Task: estimate the r²SCAN result for an interstitial lithium atom in Al8SbAs7 (space group #216) (ordered alloy).
Answer: Bader charge of the Li atom in charge state +1 0.86 e